First-principles data

Within r2SCAN meta-GGA, monoclinic Pt6W3CrV2 [C2/m] (remark: not the ground state) is found to have a N(E) within ~0.4 eV of EF of 0.665 states/eV per atom, a spin polarization near the Fermi level of 15.92 % and a largest single-site spin moment (m_max) of 3.005 μB.
Within DFT (PBEsol), orthorhombic V2NbTa2 [Amm2] is found to have a N(E) within ~0.4 eV of EF of 1.510 states/eV per atom, a highest zone-center phonon frequency of the computed cell of 237.0 cm-1 and a mixing enthalpy with respect to I4/mmm Ta3V2 and I4/mmm Nb3V2 of 3.291 meV/atom.
Within r²SCAN+SOC, monoclinic Ga3Mg6Si2Ge [C2] (biaxially strained by -1.6% in the (001) plane) is found to have a N(E) within ~0.4 eV of EF of 0.177 states/eV per atom, a total energy per atom referenced to zero strain of 4.706 meV/atom and a mean in-plane stress (negative in compression) of -2.453 GPa.
Ga4Al3NSb6 [R3m] was studied in r²SCAN+D3(BJ), where its N(E) within ~0.4 eV of EF equals 0.078 states/eV per atom.
ScTi [P-6m2] (3 + 3 superlattice) was studied in HSE06 hybrid DFT, where its N(E) within ~0.4 eV of EF equals 0.612 states/eV per atom, its spin polarization near the Fermi level equals -11.48 % and its largest single-site spin moment (m_max) equals 0.601 μB.
Within DFT-LDA, LaPdZnGa2 [F222] is found to have a N(E) within ~0.4 eV of EF of 0.638 states/eV per atom.
orthorhombic Au3AgSr4P2Sb2 [Imm2] was studied in r2SCAN meta-GGA, where its N(E) within ~0.4 eV of EF equals 0.127 states/eV per atom, its highest zone-center phonon frequency of the computed cell equals 235.2 cm-1 and its mixing enthalpy with respect to P-6m2 Sr2Ag2PSb and P-6m2 Sr2Au2PSb equals 5.258 meV/atom.
Within DFT (PBEsol), cubic BiAu4In4Sb3 [P-43m] (remark: doubtful) is found to have a N(E) within ~0.4 eV of EF of 0.536 states/eV per atom.
Within DFT (PBEsol), monoclinic Ti2O3 [C2/m] is found to have a N(E) within ~0.4 eV of EF of 0.473 states/eV per atom.
Ge2Si5C [Amm2] was studied in r2SCAN meta-GGA, where its N(E) within ~0.4 eV of EF equals 0.071 states/eV per atom.
orthorhombic Ni3CoSi8 [Cmmm] was studied in optB86b-vdW, where its N(E) within ~0.4 eV of EF equals 0.217 states/eV per atom.
MgScCo4 [F-43m] was studied in vdW-DF2, where its N(E) within ~0.4 eV of EF equals 1.098 states/eV per atom, its spin polarization near the Fermi level equals -58.69 % and its largest single-site spin moment (m_max) equals 1.276 μB.